In the lab, ZnMoO4 (wolframite, P2/c) shows a band gap of 3.22 eV. When zinc molybdate (No. 14) is calculated with r2SCAN+D3(BJ), the computed energy band gap is 4.62 eV.